First-principles data

Formula	Symmetry	System	Method	Remark	Result
fcc tantalum	-	-	GGA-PBEsol	-	density of electronic states g(E) within roughly 0.2 eV on either side of the Fermi level 1.208 states/eV per atom; average v_F 5.712 10⁵ m/s; ΔE vs. BCC 265.7 meV/atom
L11 CuPt	-	-	GGA-PBE	-	density of electronic states g(E) within roughly 0.2 eV on either side of the Fermi level 0.433 states/eV per atom; average v_F 7.279 10⁵ m/s
cubic YAg3	#225	on the lattice of YCd3	GGA-PBEsol	-	density of electronic states g(E) within roughly 0.2 eV on either side of the Fermi level 0.602 states/eV per atom; average v_F 6.147 10⁵ m/s
monoclinic HfZr2TiSi4	#6	+1% biaxial strain in the (001) plane	GGA-PBE	-	density of electronic states g(E) within roughly 0.2 eV on either side of the Fermi level 0.282 states/eV per atom; E(ε) − E(0) 2.656 meV/atom; mean in-plane normal stress in the tension-positive convention 2.593 GPa
rhombohedral SbFeNi2O6	#146	-	GGA-PBE	doubtful	density of electronic states g(E) within roughly 0.2 eV on either side of the Fermi level 0.346 states/eV per atom
cubic SrBaRu2O6	#225	at 8 GPa	GGA-PBEsol	doubtful	density of electronic states g(E) within roughly 0.2 eV on either side of the Fermi level 0.616 states/eV per atom
hexagonal NbMoN2	#194	+3% biaxial strain in the (0001) plane	WC	-	density of electronic states g(E) within roughly 0.2 eV on either side of the Fermi level 0.374 states/eV per atom
CdAl2SnO6	P-6m2	-	GGA-PBEsol	-	density of electronic states g(E) within roughly 0.2 eV on either side of the Fermi level 0.111 states/eV per atom
hexagonal Sc2GaBi3	#187	-	GGA-PBEsol	-	density of electronic states g(E) within roughly 0.2 eV on either side of the Fermi level 0.682 states/eV per atom
AuCuSn8	C222	+4.5% shear strain between [100] and [001]	LDA	-	density of electronic states g(E) within roughly 0.2 eV on either side of the Fermi level 0.440 states/eV per atom
orthorhombic HfTiN	#31	+3.6% uniaxial strain along [010], other dimensions held	GGA-PBE	doubtful: the average over energy may be far from the value at the Fermi level itself, and can even change the other way	density of electronic states g(E) within roughly 0.2 eV on either side of the Fermi level 0.496 states/eV per atom
hexagonal MoReSe4	#187	on the lattice of MoReS4	revPBE	-	density of electronic states g(E) within roughly 0.2 eV on either side of the Fermi level 0.450 states/eV per atom
tetragonal Zr2Ge2PCl	#99	-	GGA-PBEsol	doubtful	density of electronic states g(E) within roughly 0.2 eV on either side of the Fermi level 0.194 states/eV per atom
orthorhombic RhCu3	#65	-	GGA-PBEsol	-	density of electronic states g(E) within roughly 0.2 eV on either side of the Fermi level 0.718 states/eV per atom; average v_F 3.845 10⁵ m/s
CrB-type zirconium monosilicide	-	-2.25% biaxial strain in the (010) plane, other dimensions held	GGA-PBE	-	density of electronic states g(E) within roughly 0.2 eV on either side of the Fermi level 0.270 states/eV per atom; E(ε) − E(0) 21.13 meV/atom; mean in-plane normal stress in the tension-positive convention -8.969 GPa
hexagonal EuAg5	#191	+1% biaxial strain in the (0001) plane, other dimensions held	GGA-PBE	doubtful	density of electronic states g(E) within roughly 0.2 eV on either side of the Fermi level 0.888 states/eV per atom; spin polarization around the Fermi energy 53.97 %
orthorhombic MnFePt2	#47	-	GGA-PBEsol	not the ground state	density of electronic states g(E) within roughly 0.2 eV on either side of the Fermi level 0.897 states/eV per atom; spin polarization around the Fermi energy -37.66 %; maximum local spin moment 3.511 Bohr magnetons
tetragonal CuI2 (copper(II) iodide)	#123	-	GFN1-xTB (tight binding)	-	density of electronic states g(E) within roughly 0.2 eV on either side of the Fermi level 0.470 states/eV per atom; average v_F 6.782 10⁵ m/s; elastic constant C11 134.0 GPa; elastic constant C12 44.74 GPa; elastic constant C13 0.87 GPa; elastic constant C33 18.14 GPa
rhombohedral InAlPSb	#160	on the lattice of InAlAsSb	r2SCAN+rVV10	-	density of electronic states g(E) within roughly 0.2 eV on either side of the Fermi level 0.445 states/eV per atom
tetragonal LiLaAg2	#123	-1.6% uniaxial strain along [110]	rSCAN	-	density of electronic states g(E) within roughly 0.2 eV on either side of the Fermi level 0.647 states/eV per atom; average v_F 5.309 10⁵ m/s; E(ε) − E(0) 0.466 meV/atom; σ (uniaxial, tension positive) -0.384 GPa
Ag4Cu3In3	Amm2	at 20 GPa	GGA-PBEsol	-	density of electronic states g(E) within roughly 0.2 eV on either side of the Fermi level 0.247 states/eV per atom
orthorhombic TaTi2C3	#71	-	GGA-PBEsol	-	density of electronic states g(E) within roughly 0.2 eV on either side of the Fermi level 0.270 states/eV per atom
tetragonal ZrTi3NbN5	#107	-	r²SCAN	-	density of electronic states g(E) within roughly 0.2 eV on either side of the Fermi level 0.384 states/eV per atom
rutile palladium dioxide	-	-	GGA-PBEsol	-	density of electronic states g(E) within roughly 0.2 eV on either side of the Fermi level 0.769 states/eV per atom
cubic NaBaSnBiO6	#216	-	GGA-PBEsol	doubtful	density of electronic states g(E) within roughly 0.2 eV on either side of the Fermi level 0.140 states/eV per atom
Nb4CN2	I4/mmm	+1.5% biaxial strain in the (001) plane	LAK	-	density of electronic states g(E) within roughly 0.2 eV on either side of the Fermi level 0.444 states/eV per atom
TaMoS2Te2	P-6m2	-	r2SCAN+rVV10	-	density of electronic states g(E) within roughly 0.2 eV on either side of the Fermi level 0.575 states/eV per atom
rhombohedral Sb	R-3m	at 4.5 GPa	revTPSS	doubtful	density of electronic states g(E) within roughly 0.2 eV on either side of the Fermi level 0.160 states/eV per atom
trigonal TaW2Mo2C5	#156	at 3 GPa	GGA-PBEsol	-	density of electronic states g(E) within roughly 0.2 eV on either side of the Fermi level 0.287 states/eV per atom
B2 cobalt aluminide	#221	+2% uniaxial strain along [111], other dimensions held	RPBE	-	density of electronic states g(E) within roughly 0.2 eV on either side of the Fermi level 0.482 states/eV per atom; average v_F 2.879 10⁵ m/s; E(ε) − E(0) 4.907 meV/atom; σ (uniaxial, tension positive) 6.424 GPa
orthorhombic Pb3Si5	#25	+2% biaxial strain in the (001) plane	GGA-PBEsol	-	density of electronic states g(E) within roughly 0.2 eV on either side of the Fermi level 0.248 states/eV per atom; mean in-plane normal stress in the tension-positive convention 1.207 GPa
MgC6	P6/mmm	on the lattice of InC6	GGA-PBE	-	density of electronic states g(E) within roughly 0.2 eV on either side of the Fermi level 0.099 states/eV per atom